{"formula": "ordered Sr0.75Ca0.25S", "sg": "R-3m", "xc": "DD-r²SCANH with spin-orbit coupling", "calculated band gap [eV]": 4.18}
{"formula": "NdVGe3", "sg": "P63/mmc", "xc": "r²SCAN", "density [g/cm³]": 7.13, "energy above competing phases [meV/atom]": -4, "states at Fermi level [per eV per atom]": 0.15}
{"formula": "Rb3Fe2Cl9", "sg": "P63mc", "xc": "r²SCAN+U+rVV10", "largest atomic moment [μB]": 3.97, "magnetisation [T]": 0.00, "lead of parallel spins over the best other order [meV per magnetic atom]": -74}
{"formula": "LaTa2Si2C", "sg": "P4/mmm", "xc": "r²SCAN", "shear modulus [GPa]": 102, "Young's modulus [GPa]": 253}
{"formula": "NaMn2CuAs2", "sg": "I41md", "xc": "HSE", "net moment [μB per atom]": 0.00}
{"formula": "LiReO4", "sg": "P63mc", "xc": "r²SCAN+U", "net moment [μB per atom]": 0.00}
{"formula": "CaCo2Ge2", "sg": "I4/mmm", "xc": "r²SCAN", "volume [Å³ per atom]": 15.9}
{"formula": "ordered Cs0.5Rb1.5O", "sg": "R-3m", "xc": "r²SCAN", "net moment [μB per atom]": 0.00}